Simulation summary

Calculations on a calcium atom occupying a lanthanum lattice site in CuLaBaSe3 (Pnma) (1 out of 8) with PBEsol yield a substitutional energy of 1.47 eV.
Calculations on Ti substituting for Sc in Sc2Ir6B (Fm-3m) (1 in 8) with PBEsol yield a substitutional energy of -0.03 eV.